Calculated properties

HSE06 on r2SCAN geometries run on amorphous In-Zn oxide (In:Zn = 1:2), O atom (bonded to 2 In and 2 Zn; 3.41 Å from the defect) at an O vacancy with one H 2.4 Å away (charge -1; as H on metal; the missing O was bonded to 2 In and 2 Zn; the metals nearest to the vacant site are In at 1.8 Å, Zn at 2.2 Å, In at 2.4 Å, Zn at 2.4 Å and Zn at 3.5 Å) (remark: such values missed their lab check; a learned potential made the glass; it may ionize in a larger cell; metals trap two of the electrons, and in HSE06 such forms are almost never as stable as charge +1) finished: C_Q(¹⁷O) = 2.56 MHz
RPBE on r2SCAN geometries run on Al3 Nb1 (I4/mmm, no. 139), Sb impurity, Δμ_i ≤ 0 and vacancy E_f ≥ 0 as the only bounds on the rich limits, no limits from other compounds (remark: the same calculation in r2SCAN missed its lab check) finished: equilibrium E_a for Al-vacancy-assisted diffusion from the ground-state site, Nb-rich = 1.82 eV, Al-rich equilibrium activation enthalpy of diffusion via V_Al, with its most stable site as the zero of energy = 2.38 eV
harmonic transition-state theory on RPBE//rev-vdW-DF2 run on the reaction CoCp2* → Co(Cp)* + (Cp)* on Co/Si-terminated CoSi(100) precovered with 6.4 Cl per nm², 1.56 nm² cell (remark: includes a transfer of charge that depends on the cell, and is probably overstated; DFT didn't follow the whole path; may be too fast, as any rise to the separated fragments isn't counted) finished: log10 k_fwd (s⁻¹) at 200 °C = -19.3, log10 k_fwd (s⁻¹) at 300 °C = -13.7, log10 k_fwd (s⁻¹) at 400 °C = -9.8
r2SCAN+rVV10 run on β-Si3N4(0001) with 6.0 NH2 and 6.0 NH per nm², band of the bend of NH bonded to two Si (mixed with the rock of NH2 bonded to Si; the lower in wavenumber of 2 such; one mode per cell) at the reacting site before the step N-MoF5* + NH3 → N-MoF4(NH2)* + HF (earlier: MoF6 binds at N-H and loses F as HF; one surface proton had also moved), 1.5 nm² cell finished: proportion of the band due to the named motion = 44 %
ωB97X-D3(BJ) run on reactant complex of the gas-phase ligand exchange TaH3Cp2 + AlCl3 → TaH3CpCl + AlCpCl2, S = 0 finished: Al-C bond distance (bond that forms during the reaction) = 3.25 Å, Al-C MBO (bond formed on reaction) = 0.03
DFT-r2SCAN run on InGaZnO4 in the amorphous phase, O atom (bonded to 1 Ga and 2 Zn; to 1 In, 1 Ga and 1 Zn without the defect; 3.83 Å from the defect) at an O vacancy with one H 2.3 Å away (charge -1; as H on metal; the missing O was bonded to 1 In and 2 Ga; the metals nearest to the vacant site are Ga at 1.5 Å, Zn at 1.6 Å, Zn at 2.3 Å, Ga at 2.5 Å and Ga at 3.0 Å) (remark: not checked against measurements; a learned potential made the glass; metals trap two of the electrons, and in HSE06 such forms are almost never as stable as charge +1; without the cell's charged background, about 0.2 eV higher per unit of positive charge; with the core hole its sign may differ) finished: ΔE_B(O 1s, initial state) with respect to the pristine-film O average = -0.53 eV, change in the atom's initial-state O 1s binding energy on introducing the defect = 0.20 eV
PBEsol at r2SCAN's lattice run on zinc-blende ZnS (F-43m), Al on Zn's site next to interstitial H, charge 0, C3v symmetry, local vibrational mode: the 3rd highest of 5, 2-fold degenerate finished: harmonic frequency calculated in the 64-atom host supercell with one k-point = 406 cm-1
DFT-r2SCAN run on amorphous oxide with a metal composition of In:Ga:Zn = 2:1:3, O atom (bonded to 4 Zn; 2.93 Å from the defect) at an O vacancy holding one H (charge +1; as H on metal; the missing O was bonded to 2 In and 2 Zn; nearest metals Zn at 1.8 Å, In at 2.0 Å, In at 2.5 Å, Zn at 2.7 Å and In at 3.5 Å) (remark: not checked against measurements; a learned potential made the glass; without the cell's charged background, about 0.2 eV higher per unit of positive charge; with the core hole its sign may differ) finished: ΔE_B(O 1s, initial state) with respect to the pristine-film O average = 0.11 eV, change in the atom's initial-state O 1s binding energy on introducing the defect = 0.15 eV
PBEsol ΔSCF on r2SCAN+rVV10 geometries run on Ru(0001)-p(2×2)-O (θ = 1/4, hcp sites), Si atom (bonded to O and 3 C) of intact adsorbed SiMe3(OH), adsorption density 0.99 nm⁻² (remark: its lab check passed, but had no case like this; the hole is probably overscreened in this small cell) finished: Si 2p3/2 binding energy (referenced to the Fermi level, calibrated to one measured line) = 101.00 eV
DFT-r2SCAN run on amorphous Ga-Zn-O with Ga:Zn = 1:5, Zn atom (bonded to 4 O; 3.07 Å from the defect) at an O vacancy holding one H (charge +1; as H on metal; the missing O was bonded to 5 Zn; nearest metals Zn at 1.9 Å, Zn at 2.3 Å, Zn at 2.3 Å, Zn at 2.4 Å and Zn at 2.7 Å) (remark: not checked against measurements; a learned potential made the glass; without the cell's charged background, about 0.2 eV higher per unit of positive charge; with the core hole its sign may differ) finished: ΔE_B(Zn 1s, initial state) with respect to the pristine-film Zn average = 0.10 eV, change in the atom's initial-state Zn 1s binding energy on introducing the defect = -0.16 eV
ωB97M-V//ωB97X-D3(BJ) (ωB97X-V for some structures) run on pre-reaction complex of the gas-phase ligand exchange WHBr4 + BH3 → WH2Br3 + BH2Br, 2S+1 = 2 (remark: not checked against measurements; strong spin-orbit coupling is left out) finished: ΔH(298 K) relative to separated reactants = -93.7 kJ/mol
rev-vdW-DF2 run on the reaction Hf(CH3O)(MeCp)2(CH3)* → Hf(CH3O)(MeCp)(CH3)* + (MeCp)* on Si-terminated HfSi(210) (axes b < c < a) (remark: this method puts whole depositions too far uphill) finished: ΔE of reaction with adsorbates at infinite separation = -1.18 eV
DFT-r2SCAN run on N3 Ta4 (I4/mmm, no. 139), Al in an interstitial position, rock-salt (B1) derivative with ordered vacancies finished: Al Bader charge = 0.86 e, local magnetic moment on Al = 0 μ_B, defect relaxation volume = 14.3 Å3, nearest Al–Ta separation = 2.35 Å
DFT-r2SCAN run on 2H-WSe2, defect pair of substitutional O on the Se site and substitutional O on the Se site, 2H polytype, at the measured lattice, charge 0, D3h symmetry, local vibrational mode: the highest of 4, shared by the defect's O and O finished: ¹⁶O → ¹⁸O isotope shift of the harmonic frequency (both defect O atoms substituted) = -38.2 cm-1
binary-encounter-Bethe (BEB) theory on G0W0 levels//ωB97X-D3(BJ) run on gaseous PGMEA, name: 1-methoxy-2-propyl acetate (remark: not checked against measurements) finished: total ionisation cross section σ_ion for 100 eV electrons = 20.4 Å², total ionisation cross section σ_ion for 200 eV electrons = 16.8 Å², total ionisation cross section σ_ion for 500 eV electrons = 10.1 Å², total ionisation cross section σ_ion for 1000 eV electrons = 6.20 Å²
r2SCAN ΔSCF run on amorphous Ga-Zn oxide (Ga:Zn = 5:1), Zn atom (neighbours O at 1.87, 1.98, 2.00 and 2.47 Å; nearest metal Zn at 2.87 Å; 3.32 Å from the defect) at an O vacancy (charge +2; the missing O was bonded to 3 Ga; nearest metals Ga at 2.3 Å, Ga at 2.3 Å, Ga at 2.9 Å, Ga at 3.0 Å and Zn at 3.3 Å) (remark: not checked against measurements; a learned potential made the glass; includes a lasting rearrangement of the glass; without the cell's charged background, about 0.2 eV higher per unit of positive charge) finished: Zn 2p XPS binding energy shift vs. the mean over Zn atoms in the defect-free film = 0.53 eV
rev-vdW-DF2 with spin-orbit coupling run on 2L Al2Se3 (α-In2Se3 type, fourfold sides inward, AcBbA BcCaB), stacking notation starts at the bottom, capitals mark anions (remark: not checked against measurements) finished: average electrostatic potential at the top-layer atoms relative to the bottom-layer atoms = 0.9 mV
harmonic transition-state theory on optB88-vdW//rev-vdW-DF2 run on the reaction (CH3)3CNH2* → CH3C(CH3)CH3* + NH2* on Hf/N-terminated HfN(100) (remark: the same calculation in rev-vdW-DF2 missed its lab check on barriers) finished: log10 k_fwd (s⁻¹) at 200 °C = 1.9, log10 k_fwd (s⁻¹) at 300 °C = 3.9, log10 k_fwd (s⁻¹) at 400 °C = 5.4, common logarithm of the rate constant of the back reaction in s⁻¹ per site, at 300 °C and unit coverages = -5.1, log10 of the reactive sticking coefficient at 300 °C = -1.3
DD-r2SCAN run on alpha-Al2O3, Al self-interstitial, total magnetization (μB): 1 for q = 0, 0 for q = -1, metastable minimum for q = 0 (remark: such values missed their lab check) finished: relaxation energy in charge state 0, from the equilibrium geometry of charge state -1 = 1.45 eV, mean number of phonons emitted (Huang–Rhys factor) on relaxing in charge state 0 from the charge -1 geometry = 23, effective phonon energy ħΩ in charge state 0, along the 0/-1 configuration coordinate = 54 meV, relaxation energy in charge state -1, from the equilibrium geometry of charge state 0 = 1.69 eV, mean number of phonons emitted (Huang–Rhys factor) on relaxing in charge state -1 from the charge 0 geometry = 26, effective phonon energy ħΩ in charge state -1, along the 0/-1 configuration coordinate = 58 meV
ωB97X-D3(BJ) run on intermediate species in the vapor-phase ligand exchange of Ti(CH3)Cl3 with Al(C2H5)3 producing Ti(C2H5)(CH3)Cl2 and Al(C2H5)2Cl, singlet state, old and new bonds both present finished: relative entropy at 298 K and 1 bar (vs. separated reactants) = -204.3 J/(mol K), length of the extra titanium-aluminum bond connecting the two reaction partners = 2.64 Å, Ti–Al Mayer BO (additional inter-reactant bond) = 0.21, length of the extra titanium-carbon bond connecting the two reaction partners = 2.62 Å, Ti–C Mayer BO (additional inter-reactant bond) = 0.33, q_Hirshfeld (first reactant fragment) = -0.12 e
TASK on r2SCAN geometries run on Si3Ge (space group P-4m2) in which Te replaces 1.04% of the Si atoms (3.8×10²⁰ cm⁻³), ordered alloy, charge-neutral dopants repeated periodically, Si_2Ge_2-coordinated site, cell at the pristine-host r2SCAN lattice, site symmetry mm2 (C2v), spin-orbit omitted (remark: the same calculation in HSE06 missed its lab check; another form is close in energy, and other methods may prefer it) finished: calculated ΔE_g (undoped host, same electron density, jellium background) = -0.024 eV
DFT-HSE06 run on diamond-cubic Ge (Fd-3m, no. 227), defect pair of S on a lattice site and F in an interstitial position, net magnetization 1 μB (q = 0), 0 μB (q = -1) (remark: one charge is never the lowest (negative U); it has rearranged away from the named sites; from an extrapolated curve; such values missed their lab check) finished: relaxation energy in charge state -1, from the equilibrium geometry of charge state 0 = 0.44 eV
rev-vdW-DF2 run on loss of one F atom from adsorbed MoF6 to the Mo(321) surface, leaving MoF5* and F*, at a CO precoverage of 7.2 per nm², surface cell area 1.11 nm² (remark: this method missed its lab check on clean surfaces' barriers; the layer rearranges into a higher form than its reference, and a lower one may exist) finished: apparent activation energy relative to the gas-phase reactant = -1.66 eV
RPBE run on Mn diffusion along the Cu(111)/O-terminated α-Al2O3(0001) coincidence interface, near-coincidence 13:4 cell, rotated through 13.9°, Al2O3 layer under -4.2% and -4.2% in-plane strain (remark: the same calculation in r2SCAN missed its lab check; an idealized interface; metastable, as the host can rebuild around the defect) finished: solute segregation energy from the preferred site in bulk copper (negative for binding) = -2.55 eV
DFT-r2SCAN run on O2 Zr1 (P42/nmc, no. 137), substitutional Co on the Zr site finished: no. of unpaired e⁻ (charge +4) = 3, no. of unpaired e⁻ (charge +3) = 2, no. of unpaired e⁻ (charge 0) = 5, no. of unpaired e⁻ (charge -1) = 4, no. of unpaired e⁻ (charge -2) = 3
DFT-PBEsol run on hydroxylated monoclinic HfO2(-111), with 2.3 terminal OH and 2.3 bridging OH per nm², band of the Hf-O stretch of O bonded to Hf and Si (the higher in wavenumber of 2 such; one mode per cell) at the reacting site after the step O-H* + SiH3(NSi2H6) → O-SiH3* + disilazane, 1.3 nm² cell (remark: such values missed their lab check in r2SCAN+rVV10; the product may have lower forms) finished: ν̃_harm = 592 cm-1
DFT-PBEsol run on Co (P63/mmc, no. 194), freestanding (10-10) thin film (t = 2.98 nm), thickness 28 atomic layers, two Co-terminated surfaces, each cut 0.71 Å above the underlying layer, T = 300 K, I ∥ [0001] (remark: not checked against measurements; a lower magnetic state may have been missed) finished: G_ball/W (ΔE_F = -0.2 eV) = 40.4 G₀/nm, G_ball/W (ΔE_F = -0.1 eV) = 41.0 G₀/nm, G_ball/W (ΔE_F = +0.1 eV) = 43.4 G₀/nm, G_ball/W (ΔE_F = +0.2 eV) = 44.1 G₀/nm
ωB97X-D3(BJ) run on gaseous Mg(iPr)2⁺, doublet, cation of: diisopropylmagnesium finished: center-to-ligand d_min(Mg–C) = 2.122 Å, maximum centre-to-ligand Mg–C distance = 2.257 Å, ∠C–Mg–C = 175 °
rev-vdW-DF2 run on H-terminated Si(100)-(2×1) (one H per dimer atom), band of the Hf-N stretch of N bonded to two C and Hf (mixed with the rock of CH3 bonded to C; 3 modes per cell) at the reacting site after the step Si-H* + Hf(NEtMe)4 → Si-Hf(NEtMe)3* + HNEtMe, cell area 1.2 nm² (remark: not checked against measurements; the product may have lower forms) finished: absolute IR intensity A per cell (E-field perpendicular to the surface) = 2.5 km/mol
PBEsol ΔSCF on HSE06 geometries run on pseudomorphic Si0.5Ge0.5/Si(001), Si atom (bonded to 2 Si at 2.41 to 2.47 Å and 1 Ge at 2.58 Å; 1.7 Å from the defect's centre; 0.5 Å into the Si from the interface) at a Si vacancy (charge -2; 0.7 Å into the Si0.5Ge0.5 from the interface) in a stack (remark: atoms' shifts narrowly missed their lab check; one small model of the interface; the frozen core made Si's shifts 12% too large in test molecules) finished: Si 2p core-level shift relative to the same atom in the defect-free structure = -0.14 eV, initial-state contribution to the Si 2p core-level shift relative to the same atom without the defect = 0.23 eV, Si 2p chemical shift due to final-state effects, relative to the same atom in the defect-free system = -0.37 eV
RPBE run on supported 4-atom In cluster on adsorbate-free C54-TiSi2(001), before reaction with the surface (remark: the same calculation in r2SCAN+rVV10 missed its lab check; the thin slab distorts; the surface is metastable, as it has a lower form) finished: energy change on going from the flat-lying to the heaped or upright form = 0.61 eV
DFT-r2SCAN run on interstitial H in amorphous In-Si-Zn oxide (In:Si:Zn = 3:1:2), mean over samples, Fermi level at the conduction band minimum, against ½H2 (remark: a learned potential made the glass; the activation energy is too high, to judge by measurements on In-Ga-Zn oxides) finished: sum of the lowest formation energy and the long-range migration barrier, charge +1 = 0.07 eV